r2SCAN meta-GGA predicts that Al3Pd2La (space group P6/mmm) has a formation energy per atom of -0.88 eV/atom.

a learned potential, on slabs that it relaxed and DFT didn't predicts that thallium antimony telluride (space group R-3m) (face: (0 0 1)) has an average surface energy of the equilibrium crystal shape from slabs relaxed with a machine-learned potential rather than DFT of 0.36 J/m2, an area fraction of the dominant facet family in the Wulff shape (MLIP-relaxed slabs, no DFT relaxation) of 18 %, a flatness of the Wulff polyhedron based on surface slabs relaxed only with a machine-learned force field of 1.09, a Wulff shape elongation (MLIP-relaxed slabs, no DFT relaxation) of 1, an ECS sphericity from MLFF-relaxed slabs without DFT relaxation of 0.96 and an area fraction of {001} facets in the Wulff shape (MLIP-relaxed slabs, no DFT relaxation) of 9 %.

RPBE gives a fcc iridium(111) slab a RPBE-calculated hydrogen adsorption energy ΔE_H* of -0.31 eV, an energy of adsorption of OH (GGA-RPBE) of 0.71 eV and a ΔE_H* − ΔE_OH* from RPBE of -1.02 eV.

r2SCAN meta-GGA gives In7Pt2Np (space group I4/mmm) a largest atom-resolved magnetic moment of 3.85 μB, a magnetization of 0.00 T, a Fermi-level spin polarization magnitude of 0.00 % and an energetic preference for ferromagnetism over the lowest-lying alternative ordering of -9 meV per magnetic atom.

r2SCAN, against HSE06's band edges gives Si substituting for P (Si_P) in AgMoO6P (space group P21/c) an energy of the defect's acceptor level (E_VBM = 0) of 1.09 eV, an energy separation between the deepest defect level and the nearest band edge of 1.09 eV, a defect PL peak position of 1.18 eV and a classical barrier for nonradiative carrier capture of 0.32 eV.

the study of doping limits (r2SCAN, against HSE06's band edges) predicts that ordered ZnGe0.5Si0.5N2 (space group P21) has a CBM energy minus n-type Fermi-level pinning energy of 0.56 eV and a p-type doping limit above the VBM of 1.46 eV.

r2SCAN+rVV10 predicts that YSb3Se6 (space group P21/m) has a density ρ of 5.54 g/cm³, a formation energy with respect to competing phases of 12 meV/atom and a cohesion energy of 3.63 eV/atom.

r2SCAN meta-GGA predicts that the (101) surface of MgCd2Te3 (space group Cc) has a surface energy γ of 0.31 J/m2.

r2SCAN meta-GGA predicts that an In3Se2S2(10-1) slab (space group C2/m) has a surface energy γ of 0.25 J/m2.

r2SCAN meta-GGA predicts that PdGe15Te8Se8 (space group P1) has a mean atomic volume of 25.4 Å³ per atom.

r2SCAN+rVV10 predicts that the (010) surface of NiTiTe2 (space group Pmna) (no spin) has a surface energy γ of 0.19 J/m2.

r2SCAN+rVV10 gives AgIn31P32 (space group P-43m) a density ρ of 4.76 g/cm³, a formation energy with respect to competing phases of 32 meV/atom, a cohesion energy of 3.42 eV/atom and a DOS at the Fermi level of 0.25 per eV per atom.